Simulation summary

BaAgFeF7 (Cc) was studied in r²SCAN+U, where its n(F 2p) per atom summed over filled states equals 5.7 and its occupied F 2p band center relative to the valence band maximum equals -2.97 eV.
Within r²SCAN+U, ZnNiTiO(PO4)2 (Pnma) is found to have a n(Zn 3d) per atom summed over filled states of 10, an occupied Zn 3d band center relative to the valence band maximum of -5.09 eV, a n(Ni 3d) per atom summed over filled states of 8.2, an occupied Ni 3d band center relative to the valence band maximum of -2.14 eV, a n(Ti 3d) per atom summed over filled states of 1.9 and an occupied Ti 3d band center relative to the valence band maximum of -3.56 eV.
HfIr₆Al₅ (Immm) was studied in r²SCAN, where its n(Hf 5d) per atom summed over filled states equals 3.0, its occupied Hf 5d band center relative to the Fermi level equals -4.32 eV, its n(Ir 5d) per atom summed over filled states equals 8.1, its occupied Ir 5d band center relative to the Fermi level equals -3.67 eV, its n(Al 3p) per atom summed over filled states equals 2.2 and its occupied Al 3p band center relative to the Fermi level equals -5.09 eV.
CoPdIn2 (P4/mmm) was studied in r²SCAN, where its n(Co 3d) per atom summed over filled states equals 7.9, its occupied Co 3d band center relative to the Fermi level equals -1.94 eV, its n(Pd 4d) per atom summed over filled states equals 9.4, its occupied Pd 4d band center relative to the Fermi level equals -3.42 eV, its n(In 5s) per atom summed over filled states equals 1.0 and its occupied In 5s band center relative to the Fermi level equals -6.78 eV.
Within r²SCAN, Nb3W2Mo4 (P-3m1) is found to have a n(Nb 4d) per atom summed over filled states of 4.2, an occupied Nb 4d band center relative to the Fermi level of -2.30 eV, a n(W 5d) per atom summed over filled states of 4.8, an occupied W 5d band center relative to the Fermi level of -2.57 eV, a n(Mo 4d) per atom summed over filled states of 5.2 and an occupied Mo 4d band center relative to the Fermi level of -2.41 eV.
La₂Pt₆CuB (R-3m) was studied in r²SCAN, where its n(Cu 3d) per atom summed over filled states equals 9.7, its occupied Cu 3d band center relative to the Fermi level equals -2.50 eV, its n(B 2p) per atom summed over filled states equals 2.6 and its occupied B 2p band center relative to the Fermi level equals -5.14 eV.
BaZn₂Ge₂ (I4/mmm) was studied in r²SCAN, where its n(Ge 4p) per atom summed over filled states equals 3.8 and its occupied Ge 4p band center relative to the Fermi level equals -2.93 eV.
RuCuGa2 (Cmme) was studied in r²SCAN, where its n(Ga 4p) per atom summed over filled states equals 2.2 and its occupied Ga 4p band center relative to the Fermi level equals -4.12 eV.
Within r²SCAN, Sr₅Mg₁₈Si₁₃ (P-62m) is found to have a n(Si 3p) per atom summed over filled states of 4.3 and an occupied Si 3p band center relative to the Fermi level of -2.63 eV.
Rh₅Al₂Si (Pbam) was studied in r²SCAN, where its n(Rh 4d) per atom summed over filled states equals 8.4, its occupied Rh 4d band center relative to the Fermi level equals -2.90 eV, its n(Al 3p) per atom summed over filled states equals 2.0, its occupied Al 3p band center relative to the Fermi level equals -4.14 eV, its n(Si 3p) per atom summed over filled states equals 2.6 and its occupied Si 3p band center relative to the Fermi level equals -4.60 eV.
perovskite-type GdRh₃B was studied in r²SCAN, where its n(B 2p) per atom summed over filled states equals 2.4 and its occupied B 2p band center relative to the Fermi level equals -4.28 eV.
Within r²SCAN+rVV10, CsKPbSe₂ (C2/m) is found to have a n(Cs 5p) per atom summed over filled states of 6.0, an occupied Cs 5p band center relative to the valence band maximum of -8.13 eV, a n(K 3p) per atom summed over filled states of 6.0, an occupied K 3p band center relative to the valence band maximum of -13.95 eV, a n(Pb 6s) per atom summed over filled states of 1.8 and an occupied Pb 6s band center relative to the valence band maximum of -7.48 eV.
Within r²SCAN, UFe₄Al₈ (I4/mmm) is found to have a n(Al 3p) per atom summed over filled states of 2.2 and an occupied Al 3p band center relative to the Fermi level of -3.74 eV.
spinel Co₃S₄ was studied in r²SCAN, where its n(Co 3d) per atom summed over filled states equals 7.6, its occupied Co 3d band center relative to the valence band maximum equals -2.00 eV, its n(S 3p) per atom summed over filled states equals 4.6 and its occupied S 3p band center relative to the valence band maximum equals -3.98 eV.
Within r²SCAN+rVV10, SnSe (R3m) is found to have a n(Sn 5s) per atom summed over filled states of 1.9, an occupied Sn 5s band center relative to the valence band maximum of -6.32 eV, a n(Sn 5p) per atom summed over filled states of 1.8, a n(Se 4p) per atom summed over filled states of 4.5 and an occupied Se 4p band center relative to the valence band maximum of -3.59 eV.
Within r²SCAN+rVV10, Ba₂CuO₂I (P2₁/m) is found to have a n(I 5p) per atom summed over filled states of 5.7 and an occupied I 5p band center relative to the valence band maximum of -2.75 eV.